First-principles data

Within DFT (PBEsol), Cu2SnTe3 [Imm2, No. 44] (+1.5% biaxial strain in the (010) plane, other dimensions held) is found to have an electronic density of states near the Fermi level (within about 0.2 eV) of 0.167 states/eV per atom, a strain energy of 4.793 meV atom⁻¹ and a ⟨σ∥⟩ (tension positive) of 1.756 GPa.

BaCu2O3 [Cmmm] was studied in mTASK, where its electronic density of states near the Fermi level (within about 0.2 eV) equals 0.270 states/eV per atom.

Sc2STe2 [R-3m, No. 166] was studied in rev-vdW-DF2, where its electronic density of states near the Fermi level (within about 0.2 eV) equals 0.192 states/eV per atom.

BaRh3Sn2 [P6/mmm, No. 191] (-3% biaxial strain in the (11-20) plane) was studied in MS0 (remark: doubtful), where its electronic density of states near the Fermi level (within about 0.2 eV) equals 0.288 states/eV per atom.